θ-aluminum(III) oxide, Hf–H defect pair (Hf_Al–H_i), charge +1, spin 1/2, on the Al site with 6 O at a mean 1.93 Å, about Cs symmetry, nucleus: Al with 6 O at 1.82 to 2.02 Å, 4.09 Å from the atom with the most spin, mean of 2 alike by r2SCAN on HSE06 geometries (remark: this charge is never the stable one; the isotropic part lacks core polarization) → isotropic ²⁷Al HFCC 45.2 MHz, b(²⁷Al) = (A_∥ − A_iso)/2 1.90 MHz
aluminium nitride, Be–Ca defect pair (Be_Al–Ca_Al), charge -1, spin 1/2, about C1 symmetry, nucleus: Al with 4 N at 1.86 to 1.90 Å, 1.9 Å from the atom with the most spin by r2SCAN on HSE06 geometries (remark: the isotropic part lacks core polarization) → isotropic ²⁷Al HFCC -27.5 MHz, b(²⁷Al) = (A_∥ − A_iso)/2 0.52 MHz